DFT results

Compound & Symmetry & Case & experiment & Functional & Remark & Static dielectric constant κ \\
\hline
wurtzite MgTe & P6₃mc & uniaxially strained by +0.8% along [0001] & unstrained MgTe (β, wurtzite, P63mc): static permittivity 6.1 & GGA-PBE & - & 8 \\
cubic BaF₂ & - & - & static permittivity 7.32 (292 K, 500 Hz to 100 GHz) & GGA-PBE & - & 9 \\
LaScO3 & P-3m1 & - & LaScO3 (Pnma): static permittivity 30 (298 K) & GGA-PBEsol & - & 28 \\
Al3PAsSb & Cm & +3% biaxial strain in the (001) plane & - & GGA-PBEsol & doubtful & 13 \\
orthorhombic InAl₂N₃ & Cmc2₁ & - & - & GGA-PBE & - & 11 \\
Li2WO4 & Fd-3m & - & Li2WO4 (rhombohedral, R-3): static permittivity 5.5 (ceramic, microwave frequency) & GGA-PBEsol & - & 10 \\
HfO2 & Pca21 & +0.8% biaxial strain in the (010) plane & HfO2 (orthorhombic ferroelectric, Pca21): static permittivity 30 (approximate value, polycrystalline film) & GGA-PBEsol & - & 22 \\
oldhamite (CaS) & - & (111) in-plane biaxial strain of +2.4% & unstrained CaS (Fm-3m): static permittivity 9.3 & GGA-PBE & - & 13 \\
trigonal TiO₂ & P3₂21 & - & TiO2 (phase not stated): static permittivity 100 (same at 1 MHz) & GGA-PBEsol & - & 8 \\
α-cristobalite SiO2 & P41212 & +1.5% biaxial strain in the (001) plane & unstrained SiO2 (cristobalite, P41212): static permittivity 3.81 (ceramic, microwave frequency) & GGA-PBEsol & - & 4 \\
monoclinic SnSi₃O₈ & C2/m & - & - & GGA-PBEsol & - & 14 \\
wurtzite GaN & - & - & static permittivity 9 (hexagonal, 298 K) & GGA-PBEsol & - & 10 \\